DFT results

KMgTlSiTe$_4$ [I222], Br dopant on a Te site, 1 in 16 | HSE06 hybrid DFT | substitutional energy -0.01 eV
Na$_2$AgP [Cmcm], Hg dopant on a Na site, 1 in 16 | HSE06 hybrid DFT (remark: doubtful: it includes the strain energy of another functional's geometry) | substitutional energy 1.51 eV